Calculated properties

compound & space group & case & method & remark & result & observed \\
\hline
Ge$_{3}$Ni$_{3}$PtSi & Pm & - & PBE & without LO-TO splitting & highest phonon wavenumber at q = 0 (without LO–TO splitting) 383 1/cm & - \\
O$_{10}$Ta$_{3}$V & P$\bar{4}$ & - & PBEsol & - & volume 13.6 Å³ per atom & - \\
MgCdGe2O4 & Pm & - & PBE & - & volume 14.8 Å³ per atom & - \\
Fe2CoPd & Pmmm & - & WC & - & density of states N(E) averaged over approximately E$_{F}$ ± 0.2 eV 1.020 states/eV per atom; ⟨v$_{F}$⟩ 2.776 10⁵ m/s; DOS spin polarization near E$_{F}$ -66.51 %; largest atomic spin magnetic moment 2.704 μ_B & - \\
AsBaNi$_{2}$P & P4mm & antiferromagnetic order between adjacent (001) planes & PBE & - & magnetic moment per atom 0.00 μ_B/atom & - \\
BGaNSb & Pmm2 & at a pressure of 6 GPa & revPBE & - & density of states N(E) averaged over approximately E$_{F}$ ± 0.2 eV 0.245 states/eV per atom & - \\
ordered Sn$_{0.2}$Si$_{0.8}$C & R3m & (10$\bar{1}$0)-plane biaxial strain: -1.5% & PET-MAD-S 1.6 (machine-learned potential) & - & volume 11.2 Å³ per atom & - \\
HfN$_{3}$VZr & P3m1 & - & SevenNet-l3i5 (machine-learned potential) & without LO-TO splitting & highest phonon wavenumber at q = 0 (without LO–TO splitting) 562 1/cm & - \\
tetragonal cesium superoxide & - & (001)-plane biaxial strain: -3.6% & PBEsol & - & density of states N(E) averaged over approximately E$_{F}$ ± 0.2 eV 2.088 states/eV per atom; ⟨v$_{F}$⟩ 1.034 10⁵ m/s; E(ε) − E(0) 13.64 meV/atom; half-trace of the in-plane stress tensor (compression negative) -2.686 GPa & - \\
ordered GeS$_{0.5}$Se$_{1.5}$ & C2 & - & r²SCAN & - & shortest bond length from Se to its first coordination sphere 2.364 Å; largest Se–ligand distance in the first coordination shell 2.371 Å & - \\
Bi2Sb4SeTe8 & Cm & +4.5% biaxial strain in the (100) plane, other dimensions held & PBE+D3(BJ) & - & E(ε) − E(0) 27.48 meV/atom; half-trace of the in-plane stress tensor (compression negative) 2.638 GPa & - \\
FH$_{2}$In & P4/mmm & under uniaxial strain of -1.5% in the [001] direction & PET-OMat-S (machine-learned potential) & - & E(ε) − E(0) 2.409 meV/atom; tension-positive uniaxial stress -3.411 GPa & - \\
AgBr$_{2}$Cu & P$\bar{4}$m2 & - & PET-MAD-S 1.6+D3(BJ) (machine-learned potential) & - & minimum optical phonon frequency ω$_{min}$ at the Γ point (imaginary modes negative) -55.51 1/cm & - \\
ordered CdS$_{0.1}$Se$_{0.9}$ & Cm & under +1.5% shear between [010] and [100] & r²SCAN & - & electron effective mass m* 0.10 m0 & - \\
Ir$_{3}$O$_{8}$V & Cmmm & - & vdW-DF-C09 & - & magnetic moment per atom 0.05 μ_B/atom & - \\
BrPSc$_{2}$ & P4/mmm & at a pressure of 4 GPa & PBE & - & minimum optical phonon frequency ω$_{min}$ at the Γ point (imaginary modes negative) 75.56 1/cm & - \\
B$_{4}$EuNi$_{4}$Sc & P4mm & - & PBE+U & - & heat of formation -0.26 eV per atom & - \\
Hf$_{3}$N$_{6}$Ti$_{2}$Zr & P$\bar{1}$ & - & r²SCAN & - & density of states N(E) averaged over approximately E$_{F}$ ± 0.4 eV 0.361 states/eV per atom & - \\
WCo2Al & Fm-3m & spins alternating (110) planes & PBE & - & magnetic moment per atom 0.00 μ_B/atom & - \\
TiVO4 & Pmn21 & - & PBEsol & - & volume 10.0 Å³ per atom & - \\
CdSnP$_{2}$ (cadmium tin phosphide) & R3m & - & PET-MAD-S 1.6 (machine-learned potential) & - & volume 25.8 Å³ per atom & - \\
Bi$_{2}$Te$_{3}$ (bismuth telluride) & - & freestanding sheet & PBEsol & - & IP 5.41 eV & - \\
Cs2LiSbI6 & Fm-3m & at 6 GPa & WC & - & computed band gap 1.40 eV & - \\
C & Fd-3m & -2% biaxial strain in the (001) plane & PBEsol & without LO-TO splitting & highest phonon wavenumber at q = 0 (without LO–TO splitting) 1356 1/cm & unstrained C (diamond, Fd-3m): highest zone-centre phonon 1332 cm⁻¹ (single crystal, T2g, Raman) \\